With r²SCAN, we obtain for CdCN2 [R-3m] (+2.4% shear strain between [11-20] and [1-100]) an E_strained − E_unstrained of 0.712 meV per atom and a shearing stress of 0.720 GPa.
Calculations on Zn2TeSe [Cm] (+2.4% (001) biaxial strain) with MACE-MPA-0 (machine-learned potential) yield an E_strained − E_unstrained of 2.915 meV per atom and a mean in-plane normal stress in the tension-positive convention of 0.590 GPa.
With PET-MAD-S 1.6+D3(BJ) (machine-learned potential), we obtain for AuInS2 [R-3m] (+2% uniaxial strain along [0001], other dimensions held) an E_strained − E_unstrained of 7.008 meV per atom and an applied uniaxial stress (σ > 0 for tension) of 4.713 GPa.
With r2SCAN+D3(BJ), we obtain for KRbTl2O2 [Cm] (biaxially strained by -2.4% in the (010) plane, cell otherwise fixed) an E_strained − E_unstrained of 5.744 meV per atom and a mean in-plane normal stress in the tension-positive convention of -1.709 GPa.
With SevenNet-0 (machine-learned potential), we obtain for ZnTiO3 [P-1] (-1% biaxial strain in the (001) plane) an E_strained − E_unstrained of 1.036 meV per atom and a mean in-plane normal stress in the tension-positive convention of -1.134 GPa.
With PET-OMat-S+D3(BJ) (machine-learned potential), we obtain for Sb2Se2Te [R3m] (uniaxial strain ε = -1% along [0001]) an E_strained − E_unstrained of 0.247 meV per atom and an applied uniaxial stress (σ > 0 for tension) of -0.274 GPa.
Calculations on zinc-blende MgSe [F-43m] (-0.75% biaxial strain in the (110) plane) with PBEsol yield an E_strained − E_unstrained of 0.711 meV per atom and a mean in-plane normal stress in the tension-positive convention of -0.551 GPa.
Calculations on alpha-V2O5 (+1.5% (100) biaxial strain) with PBEsol yield an E_strained − E_unstrained of 1.761 meV per atom and a mean in-plane normal stress in the tension-positive convention of 1.421 GPa.
With r²SCAN, we obtain for A-type Y2O3 (+1.6% (0001) biaxial strain) an E_strained − E_unstrained of 6.188 meV per atom and a mean in-plane normal stress in the tension-positive convention of 4.477 GPa.
Calculations on MgSiO3 post-perovskite [Cmcm] (shear strain of +1.12% between the [010] and [100] directions) with LDA yield an E_strained − E_unstrained of 0.285 meV per atom and a shearing stress of 1.006 GPa.
Calculations on rock-salt GaN [Fm-3m] (+1.5% (110) biaxial strain) with TM yield an E_strained − E_unstrained of 5.207 meV per atom and a mean in-plane normal stress in the tension-positive convention of 6.215 GPa.
Calculations on Mg2CdZnO4 [R3m] (uniaxial strain ε = +3% along [0001]) with r²SCAN yield an E_strained − E_unstrained of 7.786 meV per atom and an applied uniaxial stress (σ > 0 for tension) of 8.322 GPa.
Calculations on cadmoselite (CdSe) (-1.5% (11-20) biaxial strain) with vdW-DF2 yield an E_strained − E_unstrained of 2.703 meV per atom and a mean in-plane normal stress in the tension-positive convention of -0.792 GPa.
Calculations on In2GaTeSe2 [P3m1] (+1.6% uniaxial strain along [11-20]) with r2SCAN+D3(BJ) yield an E_strained − E_unstrained of 1.435 meV per atom and an applied uniaxial stress (σ > 0 for tension) of 0.950 GPa.
With rigid-ion Morse (force field), we obtain for MgZn2O3 [I4/mmm] (+2.25% (001) biaxial strain) an E_strained − E_unstrained of 8.849 meV per atom and a mean in-plane normal stress in the tension-positive convention of 6.425 GPa.
Calculations on Hf2N2S [Immm] (-3.6% strain along the [010] axis, no transverse cell relaxation) with PET-OMat-S (machine-learned potential) yield an E_strained − E_unstrained of 18.38 meV per atom and an applied uniaxial stress (σ > 0 for tension) of -10.16 GPa.